DFT results

GW (G0W0 from PBE) gives cubic LaAlO$_3$ [Pm$\bar{3}$m, cubic] a calculated band gap of 4.83 eV. As measured, LaAlO3 (amorphous) has a band gap of 5.6 eV.
LDA predicts that cubic Rb$_2$Se has a calculated band gap of 1.72 eV.
PET-MAD-S 1.6 (machine-learned potential) gives rhombohedral Ga$_4$Al$_3$As$_7$ [R3m, rhombohedral] a shear modulus (Hill average) of 40.03 GPa, a Young's modulus (Hill average) of 99.84 GPa, a Poisson's ratio (Hill average) of 0.247, a Vickers hardness (empirical estimate) of 6.045 GPa, a longitudinal speed of sound in a polycrystal of 5.095 km/s and a transverse speed of sound in a polycrystal of 2.954 km/s.
PET-OMAD-S (machine-learned potential) gives monoclinic Si$_7$C$_4$Ge$_3$ [Cm, monoclinic] a volume of 14.0 Å³ per atom.